Y3HfN4 [Cmmm, no. 65] was studied in DFT-r2SCAN, where its crystal density equals 7.60 g cm⁻³, its formation energy ΔE_cp relative to the most competing phases equals 10 meV/atom, its E_coh per atom equals 6.70 eV per atom and its N(E_F) equals 0.14 per eV per atom. Sc7SiS5 [Cmcm] was studied in DFT-r2SCAN, where its crystal density equals 3.48 g cm⁻³, its formation energy ΔE_cp relative to the most competing phases equals 15 meV/atom, its E_coh per atom equals 5.45 eV per atom and its N(E_F) equals 0.63 per eV per atom. Within DFT-r2SCAN, zircon-type ScAsO4 [I41/amd] is found to have a crystal density of 4.41 g cm⁻³, a formation energy ΔE_cp relative to the most competing phases of -117 meV/atom and an E_coh per atom of 5.51 eV per atom. monoclinic SrAl2O4 was studied in r2SCAN+rVV10, where its crystal density equals 3.60 g cm⁻³, its formation energy ΔE_cp relative to the most competing phases equals -1 meV/atom and its E_coh per atom equals 6.33 eV per atom.